Simulation summary

Ca4Cl5F3 [Pm] / WC (remark: doubtful) / hole mass (harmonic mean over directions) 5.545 m_e
BaRa3F8 [Pm-3m] / r2SCAN+SOC / hole mass (harmonic mean over directions) 3.399 m_e / energy of mixing from RaF2 and BaF2 in the Fm-3m structure 2.251 meV/atom
SnPbHgO2Cl2 [Cm] / DFT (r2SCAN) / hole mass (harmonic mean over directions) 1.230 m_e / highest zone-centre vibration of the computed cell 524.6 cm⁻¹
Sr2SnO3Se [Ama2] / DFT (r2SCAN) (remark: doubtful) / hole mass (harmonic mean over directions) 1.135 m_e
AgCuZnSiSe4 [I-4] / DFT (LDA) (remark: doubtful: the gap is so narrow that the bands may be inverted) / hole mass (harmonic mean over directions) 0.135 m_e
Cu2SiS3 [Imm2] / MS0 (remark: doubtful) / hole mass (harmonic mean over directions) 1.258 m_e
Al3P2N [P-4m2] / DFT (PBEsol) (remark: doubtful) / hole mass (harmonic mean over directions) 0.541 m_e
MgPb2Sn2Te5 [Imm2] / DFT (r2SCAN) / hole mass (harmonic mean over directions) 0.170 m_e